First-principles data

- tetragonal Ni₂Pd₃Fe₃Mn₂ in P4mm, substitutional Pt impurity at the Ni site (next to 4 Fe, 4 Mn and 4 Ni), x_Pt = 12.5%: DFT (r2SCAN) (remark: not the ground state) density of electronic states g(E) within roughly 0.4 eV on either side of the Fermi level 0.610 states/eV per atom, degree of spin polarisation around EF -57.29 %, total spin moment ms of the cell 77.84 Bohr magnetons, maximum local spin moment 3.979 Bohr magnetons
- cubic CrMoV₂ (110) surface in Fm3̄m, slab thickness = 6.3 Å: MS0 calculated band gap Eg 0.00 eV
- SnGe2Si3C2 in Cm: TM (remark: doubtful: it includes the strain energy of another functional's geometry) ΔEf 0.46 eV/atom
- triclinic Al₂In₂AsSb₃ in P1: PET-OMAD-S+D3(BJ) (machine-learned potential) (remark: without LO-TO splitting) highest optical phonon frequency at Γ 327 1/cm
- tetragonal Ag₂BeSiSe₄ in I4̄, substitutional S impurity at the Se site, substitution level 1/16: hybrid DFT (HSE06) a-axis length 5.892 Å, unit-cell parameter c 10.24 Å, average distance from the dopant site to its 4 nearest neighbors 2.366 Å, change in average atomic volume -0.961 %
- rhombohedral lanthanum sesquiselenide (La₂Se₃) in R3̄c, (0001) face, slab thickness = 9.8 Å: DFT (PBEsol) ionization potential (IP) 6.74 eV
- trigonal NaKPH (112̄0) surface in P3m1, slab thickness = 9.9 Å: DFT (LDA) calculated minimum direct energy gap 0.995 eV
- tetragonal PtRu₄Sc₅ in P4/mmm: DFT (PBEsol) ΔEf -0.68 eV/atom
- trigonal ZrSc₂N₃ in P3̄m1: hybrid DFT (HSE06) density of electronic states g(E) within roughly 0.4 eV on either side of the Fermi level 0.141 states/eV per atom
- hexagonal Rh₃ZrGe₂ in P6₃/mmc: MACE-MPA-0 (machine-learned potential) compression modulus 204 GPa
- Ba2CaAu in R3m, (11-20) surface, 8.9 Å film: DFT (r2SCAN) E_vac − EF 2.32 eV
- anti-ThCr2Si2-type BiLa₂O₂, substitutional vanadium impurity at the La site, substitution level 1/10: DFT (r2SCAN) energy of substitution 4.17 eV
- Mo₂SSeTe₂, neutral vacant Mo site (next to 1 S, 2 Se and 3 Te) in a sheet, 36-atom supercell: DFT (r2SCAN) total spin moment ms of the cell 2 Bohr magnetons, maximum local spin moment 0.401 Bohr magnetons
- Hf3Zr4Sc5Co2Bi4 in Amm2: DFT (PBEsol) cell volume per atom 21.2 Å³ per atom
- tetragonal GaCu₂AgS₄ in I4̄2m, substitutional Sn impurity at the Ga site, substitution level 1/4: DFT (r2SCAN) energy of substitution 0.51 eV
- tetragonal Ni₄TiMg₃ (110) surface in P4/mmm, slab thickness = 6.3 Å: DFT (r2SCAN) mean NN distance 2.506 Å, height difference between the highest and lowest nuclei in the film 4.466 Å, shortest interatomic distance d_min 2.353 Å